Calculated properties

[Cu(C4H4O4)(H2O)5](aq) + e⁻ ⇌ [Cu(C4H4O4)(H2O)2]⁻(aq) + 3 H2O, ligand, in any protonation state: succinate
functional: ωB97M-V/SMD//B3LYP-D4 with 12 explicit outer waters
remark: the method's mean absolute error on like measurements is 0.19 V
standard potential E° vs. SHE: 0.05 V

aqueous redox couple [TeO2F2(OH)2]²⁻/[TeO2F2]²⁻, written as [TeO2F2(OH)2]²⁻ + 2 H⁺ + 2 e⁻ ⇌ [TeO2F2]²⁻ + 2 H2O
functional: PBE0-D3(BJ)/SMD//B3LYP-D4 with 12 explicit outer waters
remark: the method's mean absolute error on like measurements is 0.19 V
standard potential E° vs. SHE: 1.13 V

aqueous half-reaction [As(HPO4)(OH)4]⁻ + 2 e⁻ ⇌ [AsO(PO4)(OH)]³⁻ + 2 H2O, ligand, in any protonation state: phosphate
functional: LC-ωPBE-D3(BJ)/SMD//B3LYP-D4 with no outer waters and a literature proton hydration energy
remark: the same calculation in ωB97M-V/SMD missed its lab check; the method's mean absolute error on like measurements is 0.44 V
standard potential E° vs. SHE: -0.31 V

aqueous half-reaction [Cu(C6H6NO6)(H2O)2]⁻ + e⁻ ⇌ [Cu(C6H6NO6)(H2O)]²⁻ + H2O, ligand, in any protonation state: nitrilotriacetate
functional: r2SCAN-D4/SMD//B3LYP-D4 with no outer waters and a literature proton hydration energy
remark: the same calculation in ωB97M-V/SMD missed its lab check; the method's mean absolute error on like measurements is 0.26 V
standard potential E° vs. SHE: -0.72 V

the aqueous half-reaction [WO2F2(OH)(H2O)]⁻ + e⁻ ⇌ [WOF2(OH)3]²⁻
functional: PBE0-D3(BJ)/SMD//B3LYP-D4 with 12 explicit outer waters
remark: the method's mean absolute error on like measurements is 0.19 V
standard potential E° vs. SHE: -0.79 V

aqueous [TiCl(OH)3(H2O)2] + e⁻ = [TiCl(OH)3(H2O)2]⁻
functional: PBE0-D3(BJ)/SMD//B3LYP-D4 with no outer waters and a literature proton hydration energy
remark: the same calculation in ωB97M-V/SMD missed its lab check; the method's mean absolute error on like measurements is 0.38 V
standard potential E° vs. SHE: -0.96 V

aqueous-phase redox equilibrium [Ru(HO2)3(H2O)3]⁺ + e⁻ ⇌ [Ru(HO2)3(H2O)3]⁰, ligand, in any protonation state: peroxide
functional: ωB97M-V/SMD//B3LYP-D4 with no outer waters and a literature proton hydration energy
remark: this method missed its lab check; the method's mean absolute error on like measurements is 0.49 V; a structure keeps a stray imaginary mode
standard potential E° vs. SHE: 0.85 V

aqueous [WF4(OH)(H2O)] + e⁻ = [WF4(OH)(H2O)]⁻
functional: LC-ωPBE-D3(BJ)/SMD//B3LYP-D4 with no outer waters and a literature proton hydration energy
remark: the same calculation in ωB97M-V/SMD missed its lab check; the method's mean absolute error on like measurements is 0.44 V
standard potential E° vs. SHE: -0.35 V